Within PBEsol, Cd2PdSr6 (P-62m, No. 189) is found to have a cell volume per atom of 36.1 Å^3/atom.